Simulation summary

Hf<sub>3</sub>Pd [Pm-3n] was studied in DFT-r2SCAN, where its density of states N(E) averaged over approximately E<sub>F</sub> ± 0.2 eV equals 1.114 states/eV per atom, its isotropic shear modulus μ (Hill approximation) equals 33.04 GPa, its E<sub>VRH</sub> equals 91.73 GPa, its single-crystal elastic constant C11 equals 213.4 GPa, its single-crystal elastic constant C12 equals 97.87 GPa and its single-crystal elastic constant C44 equals 22.32 GPa.
Within HSE06+D3, C<sub>20</sub>H<sub>13</sub>Br<sub>2</sub>P [P-1] is found to have a calculated energy gap of 3.9 eV.
Rh6CoPt [Cmmm] was studied in HSE03, where its density of states N(E) averaged over approximately E<sub>F</sub> ± 0.2 eV equals 0.819 states/eV per atom, its near-E<sub>F</sub> spin polarization equals -0.51 % and its largest local magnetic moment (spin contribution) equals 2.485 Bohr magnetons.
Within LAK, vanadium dioxide [Pbcn] is found to have a density of states N(E) averaged over approximately E<sub>F</sub> ± 0.4 eV of 0.269 states/eV per atom, a near-E<sub>F</sub> spin polarization of 99.99 % and a largest local magnetic moment (spin contribution) of 1.135 Bohr magnetons.